Calculated properties

| crystal | symmetry | case | theory | remark | result |
|---|---|---|---|---|---|
| α-cristobalite SiO2(101) with 4.9 single silanols per nm² | - | band of the Si-O stretch of OH bonded to Si (mixed with the motion of the slab's own bonds; 2 modes per cell) at the reacting site after the step Hf-O-H* + SiCl4 → Hf-O-SiCl3* + HCl (earlier: HfCl4 binds at O-H and loses Cl as HCl, then H2O replaces the grafted group's Cl with OH, releasing HCl (three times)), 1.6 nm² cell | rev-vdW-DF2 | such values missed their lab check in r2SCAN+rVV10; the product may have lower forms | harmonic wavenumber (intensity-weighted mean) 927 cm-1 |
| hydroxylated α-Al2O3(0001), with 15.3 bridging OH per nm² | - | band of the bend of OH bonded to two Al (the highest in wavenumber of 3 such; one mode per cell) at the reacting site before the step O-H* + SiMe2(NMe2)2 → O-SiMe2(NMe2)* + HNMe2, 1.4 nm² cell | r²SCAN+rVV10 | such values missed their lab check in r2SCAN+rVV10 | harmonic wavenumber 931 cm-1; harmonic wavenumber with D in place of H 706 cm-1 |
| Si-I | - | pair made of a substitutional C atom and a substitutional Au atom, charge 0, Cs but nearly C3v symmetry, local vibrational mode: the highest of 2 | PBEsol at r²SCAN's lattice | - | harmonic wavenumber (64-site cell, one k-point) 682 cm-1 |
| zinc blende Si0.5Ge0.5 | F-43m, cubic | pair made of an O interstitial defect and a F interstitial defect, an ordered alloy, charge -1, Cs symmetry, local vibrational mode: the highest of 7 found about its light atoms, mainly a stretch of Si-O | RPBE at r²SCAN's lattice | the defect has a further local mode, which wasn't calculated | harmonic wavenumber (64-site cell, one k-point) 901 cm-1 |
| bare (0001)-oriented β-Si3N4 surface | - | band of the rock of CH3 bonded to N (mixed with the rock of CH3 bonded to C; twist of CH2 bonded to C and N; the highest in wavenumber of 3 such; one mode per cell) at the reacting site after the step Hf(NEtMe)4 → Hf(NEtMe)3* + NEtMe*, cell area 1.5 nm² | r²SCAN+rVV10 | such values missed their lab check in r2SCAN+rVV10; the product may have lower forms | harmonic wavenumber 1246 cm-1 |
| c-In2O3 | - | pair made of substitutional Ge on the In site and substitutional C on the O site, charge +3, C1 symmetry, local vibrational mode: the highest of 4, mainly a stretch of O-C | RPBE at r²SCAN's lattice | its lab check passed, but had no case like this | harmonic wavenumber 1370 cm-1 |
| m-HfO2 | - | pair made of substitutional N on the O site and substitutional N on the O site, charge +2, at a 3-fold site of O, C1 symmetry, local vibrational mode: the only one, mainly a stretch of N-N | r2SCAN | its lab check passed, but had no case like this; the ground state's spin is unsure | harmonic wavenumber 1439 cm-1; harmonic wavenumber (¹⁵N in place of ¹⁴N at both of the defect's N) 1390 cm-1 |
| 4H-SiC | P63mc, hexagonal | pair made of a H interstitial defect and a H interstitial defect, 4H polytype, charge 0, C3v symmetry, local vibrational mode: the 3rd highest of 3, mainly a rattling of the whole H2 molecule | r2SCAN | - | harmonic wavenumber 1015 cm-1 |
| wurtzite GaN | P63mc, hexagonal | pair made of the N self-interstitial and the N self-interstitial, charge +2, Cs symmetry, local vibrational mode: the 3rd highest of 8 found about its light atoms, mainly a stretch of N-N | PBEsol at r²SCAN's lattice | the defect has a further local mode, which wasn't calculated | harmonic wavenumber 1143 cm-1 |
| gaseous GeO2⁺ | - | doublet, cation of: germanium dioxide | ωB97X-D3(BJ) | - | harmonic wavenumber (mode 1 of 4 in ascending order) 170 cm-1; harmonic wavenumber (mode 2 of 4 in ascending order) 185 cm-1; harmonic wavenumber (mode 3 of 4 in ascending order) 729 cm-1; harmonic wavenumber (mode 4 of 4 in ascending order) 1074 cm-1 |
| B4 ZnO | - | pair made of a H interstitial defect and substitutional S on the O site, charge +1, Cs symmetry, local vibrational mode: the 3rd highest of 4 found about its light atoms, a bend or wag of H across its bond to O | PBEsol at r²SCAN's lattice | further local modes may be missing | harmonic wavenumber 749 cm-1 |
| diamond-cubic Ge | Fd-3m, cubic | pair made of a H interstitial defect and a substitutional C atom, at the measured lattice, charge -1, C3v symmetry, local vibrational mode: the highest of 4, mainly a stretch of C-H | RPBE | - | harmonic wavenumber (64-site cell, one k-point) 2815 cm-1 |